According to HSE06 + spin-orbit coupling, p-type carriers in double perovskite Ba2InSbO6 has an absolute Seebeck coefficient S(T = 900 K) at doping level N = 1e+18 cm⁻³ of 845 μV K⁻¹, an absolute Seebeck coefficient S(T = 900 K) at doping level N = 1e+19 cm⁻³ of 647 μV K⁻¹, an absolute Seebeck coefficient S(T = 900 K) at doping level N = 1e+20 cm⁻³ of 449 μV K⁻¹ and an absolute Seebeck coefficient S(T = 900 K) at doping level N = 1e+21 cm⁻³ of 252 μV K⁻¹.
At the r2SCAN level, 4H-Ge (P63/mmc) shows a Ge c-axis RMS displacement at 298 K of 0.083 angstrom and a Ge RMS displacement ⊥ c at 298 K of 0.085 angstrom.
According to r2SCAN, NaCu2(SeO4)2(OH)2 (C2/m) has an rms displacement of O along the a axis at 298 K of 0.126 angstrom, an rms displacement of O along the b axis at 298 K of 0.121 angstrom and an O c-axis RMS displacement at 298 K of 0.133 angstrom.
At the r2SCAN level, Ba2Mg3H10 (C2/m, no. 12) shows an rms displacement of Ba along the a axis at 298 K of 0.101 angstrom, an rms displacement of Ba along the b axis at 298 K of 0.101 angstrom, a Ba c-axis RMS displacement at 298 K of 0.102 angstrom, an rms displacement of Mg along the a axis at 298 K of 0.097 angstrom, an rms displacement of Mg along the b axis at 298 K of 0.092 angstrom and a Mg c-axis RMS displacement at 298 K of 0.110 angstrom.
According to r2SCAN, Mg5Se4S (Immm, no. 71) has an energy above the hull (EAH) of 17 meV/atom, an atomization energy per atom of 3.66 eV/atom and a density ρ of 3.92 g cm⁻³.
At the r2SCAN+rVV10 level, Ge4Se3S (P-1, no. 2) (600 K) shows a median heat-carrier speed in the most thermally conductive direction of 1.6 km s⁻¹ and a median τ_ph (heat carriers, highest-κ direction) of 7.4 ps.
According to r2SCAN, α-neodymium metaborate has a high-frequency dielectric constant ε_∞ of 3.15, an ε_0 − ε_∞ of 5.12, a refractive index (RI) of 1.77, a birefringence of 0.092, a reflectivity below the band gap of 0.078 and an electronic polarizability α_e of 10.1 Å³ per formula unit. When it is measured, the refractive index is 1.78 (at 589 nm, middle principal value).
At the r2SCAN and r2SCAN+rVV10 level, Ca6S5 (C2/m, no. 12) shows a static k value of 12.
At the r2SCAN + spin-orbit coupling level, free carriers (electrons) in SnSiO3 (R-3, no. 148) shows an absolute Seebeck coefficient S(T = 900 K) at doping level N = 1e+18 cm⁻³ of -728 μV K⁻¹, an absolute Seebeck coefficient S(T = 900 K) at doping level N = 1e+19 cm⁻³ of -529 μV K⁻¹, an absolute Seebeck coefficient S(T = 900 K) at doping level N = 1e+20 cm⁻³ of -331 μV K⁻¹ and an absolute Seebeck coefficient S(T = 900 K) at doping level N = 1e+21 cm⁻³ of -136 μV K⁻¹.
According to r2SCAN+rVV10, Ba2TeS (P6_3/mmc, no. 194) has a constant-volume specific heat (Cv, 298 K) of 0.224 J/g·K.
At the HSE06 + spin-orbit coupling level, p-type carriers in NaInS2 (R-3m, no. 166) shows an absolute Seebeck coefficient S(T = 900 K) at doping level N = 1e+18 cm⁻³ of 822 μV K⁻¹, an absolute Seebeck coefficient S(T = 900 K) at doping level N = 1e+19 cm⁻³ of 624 μV K⁻¹, an absolute Seebeck coefficient S(T = 900 K) at doping level N = 1e+20 cm⁻³ of 426 μV K⁻¹ and an absolute Seebeck coefficient S(T = 900 K) at doping level N = 1e+21 cm⁻³ of 232 μV K⁻¹.
At the HSE06 + spin-orbit coupling level, free carriers (electrons) in Bi2AsS2 (C2/m, no. 12) shows an absolute Seebeck coefficient S(T = 300 K) at doping level N = 1e+18 cm⁻³ of -171 μV K⁻¹, an absolute Seebeck coefficient S(T = 300 K) at doping level N = 1e+19 cm⁻³ of -227 μV K⁻¹, an absolute Seebeck coefficient S(T = 300 K) at doping level N = 1e+20 cm⁻³ of -86 μV K⁻¹ and an absolute Seebeck coefficient S(T = 300 K) at doping level N = 1e+21 cm⁻³ of -27 μV K⁻¹.